At the HSE06 level, a substitutional nickel impurity in cubic carbon (C) [Fd-3m, cubic] (charge +1, spin 1/2, about C2v symmetry, nucleus: Ni with 4 C at 1.75 to 1.78 Å, part of the defect and with the most spin) (remark: transition-metal guests' couplings missed their lab check; much of the isotropic part may be the PAW potential's error; the orbital term is left out, and may be large) shows a nickel-61 hyperfine coupling tensor eigenvalue closest to zero of 9.51 MHz, an intermediate-magnitude principal value of the ⁶¹Ni hyperfine tensor of -88.2 MHz, a largest-magnitude principal value of the ⁶¹Ni hyperfine tensor of 92.0 MHz and a ⁶¹Ni core-polarisation contact hyperfine term of 12.5 MHz.